gaseous Fe(thd)3, thd: 2,2,6,6-tetramethyl-3,5-heptanedionato / PBE0-D3(BJ) (remark: a ground state's spin is unsure) / min. d(Fe-O) (central atom–ligand): 1.992 Å / maximum centre–ligand Fe–O bond distance: 2.036 Å / q_IAO of the central Fe: 1.84 e / net atomic charge of the central iron atom by Bader partitioning: 1.99 e